Calculated properties

r²SCAN predicts that WMo3N4 in Cmm2 has a mean atomic volume of 10.1 Å3/atom.